Simulation summary

Ir2B3 (space group P63/mmc), on the lattice of Co2B3 by DFT-r2SCAN -> mean distance to the nearest neighbour 1.944 Å, mean distance from the Ir site to its 7 nearest neighbours 2.031 Å
Y4GeBiSe2 (space group Imma, No. 74), under biaxial strain of -3% in the (001) plane, other dimensions fixed by DFT-r2SCAN -> mean distance to the nearest neighbour 2.864 Å, shortest distance from Y to its first shell of neighbours 2.829 Å, longest distance from Y to its first shell of neighbours 3.096 Å
In3Al4AsBi6 (space group R3m, No. 160), +1.6% axial strain along [0001] at fixed cross-section by DFT-r2SCAN -> mean distance to the nearest neighbour 2.776 Å, shortest distance from Al to its first shell of neighbours 2.775 Å, longest distance from Al to its first shell of neighbours 2.789 Å
Al2Ni2PtCu (space group Amm2, No. 38), +1.6% axial strain along [001] at fixed cross-section by DFT-r2SCAN -> mean distance to the nearest neighbour 2.544 Å, shortest distance from Cu to its first shell of neighbours 2.564 Å, longest distance from Cu to its first shell of neighbours 2.678 Å
Zn2YO6 (space group P-31m, No. 162), lattice fixed to that of YMn2O6 by DFT-r2SCAN -> mean distance to the nearest neighbour 1.950 Å, mean distance from the Zn site to its 6 nearest neighbours 1.912 Å
Ag2BrI (space group P4/mmm, No. 123), lattice fixed to that of Na2BrI by DFT-PBEsol -> mean distance to the nearest neighbour 3.091 Å, mean distance from the Ag site to its 6 nearest neighbours 3.096 Å
TiGaCr3Se8 (space group R3m, No. 160), up-up-down magnetic order by DFT-PBEsol -> mean distance to the nearest neighbour 2.431 Å
Al6Cu3Ru (space group P3m1, No. 156), +1.2% shear, axes [1-100] and [0001] by DFT-r2SCAN -> mean distance to the nearest neighbour 2.473 Å, shortest distance from Ru to its first shell of neighbours 2.427 Å, longest distance from Ru to its first shell of neighbours 2.845 Å
C6H2Cl2O4 (space group P21/c, No. 14), under biaxial strain of +2% in the (001) plane, other dimensions fixed by HSE06+D3 -> mean distance to the nearest neighbour 1.255 Å, shortest distance from C to its first shell of neighbours 1.225 Å, longest distance from C to its first shell of neighbours 1.506 Å
Sr4Sn3Si (space group Pmm2), +3% uniaxial strain along [001], other dimensions held by DFT-r2SCAN -> mean distance to the nearest neighbour 3.154 Å, shortest distance from Si to its first shell of neighbours 2.793 Å, longest distance from Si to its first shell of neighbours 2.793 Å
C28H16N2 (space group C2/c, No. 15), +3.6% shear, axes [010] and [001] by r2SCAN+D3(BJ) -> mean distance to the nearest neighbour 1.162 Å, shortest distance from C to its first shell of neighbours 1.080 Å, longest distance from C to its first shell of neighbours 1.431 Å
germanium(IV) sulfide (GeS2) (space group P42/nmc, No. 137), +3% axial strain along [001] at fixed cross-section by HSE06+D3 -> mean distance to the nearest neighbour 2.230 Å, shortest distance from S to its first shell of neighbours 2.230 Å, longest distance from S to its first shell of neighbours 2.230 Å
CoBaO2 (space group Cmme, No. 67), under biaxial strain of +1.5% in the (010) plane, other dimensions fixed by DFT-PBEsol -> mean distance to the nearest neighbour 2.173 Å, shortest distance from Ba to its first shell of neighbours 2.689 Å, longest distance from Ba to its first shell of neighbours 3.289 Å
rock-salt cadmium(II) oxide, under biaxial strain of +2% in the (001) plane, other dimensions fixed by DFT-r2SCAN -> mean distance to the nearest neighbour 2.362 Å, shortest distance from Cd to its first shell of neighbours 2.362 Å, longest distance from Cd to its first shell of neighbours 2.409 Å
CoCuMo (space group P21/m, No. 11), lattice fixed to that of MoIrCo by DFT-PBEsol -> mean distance to the nearest neighbour 2.496 Å, mean distance from the Cu site to its 12 nearest neighbours 2.645 Å
copper(II) selenite (CuSeO3) (space group P21/m, No. 11), lattice fixed to that of AgSeO3 by DFT-PBEsol -> mean distance to the nearest neighbour 1.865 Å, mean distance from the Cu site to its first shell of neighbours 2.205 Å